Task: estimate the LAK on r²SCAN geometries result for a Ga atom (bonded to 4 O; 3.31 Å from the defect) at an O vacancy (charge 0; the missing O was bonded to 2 In and 2 Zn; nearest metals In at 1.4 Å, Zn at 2.0 Å, Zn at 2.0 Å, Zn at 3.3 Å and Ga at 3.3 Å) in amorphous InGaZnO4 (cooled at 270 K/ps) (remark: such values missed their lab check; a learned potential made the glass; the structure isn't a minimum in HSE06; includes a lasting rearrangement of the glass; the sign means little, as η is near 1).
Answer: nuclear quadrupole coupling constant C_Q of ⁷¹Ga -12.9 MHz